Compound; Space group; Theory; Remark; Result
C2/c Cu6Sn5(100) on Fm-3m SrCl2(110); -; r²SCAN+rVV10; this method failed a lab check: work of separation; work of interfacial separation 0.438 J/m^2
Ir(111) on Ga2O3(010) (β-gallia structure); -; r²SCAN+rVV10; -; vertical distance across the interface 2.04 angstrom
tetragonal Cu₃GeTe₄(1 0 1); I4̄2m, no. 121; r²SCAN+rVV10; -; work function 5.06 eV
P6₃/mmc AuSn(101̄1) grown on P2₁/m V₂O₅(001); -; r²SCAN+rVV10; -; "smallest cross-interface atomic separation 2.11 angstrom; interface dipole potential -2.86 eV"